Computed values

crystal  space group  functional  energy difference ΔE with respect to the P3m1 arrangement having 33% dissimilar-atom pairs [meV/atom]
Ga2AlN3  P63mc  DFT-r2SCAN  0.037